First-principles data

compound, symmetry, theory, average volume per atom [Å³ per atom]
ScCu2Si2, I4/mmm, r²SCAN+rVV10, 14.4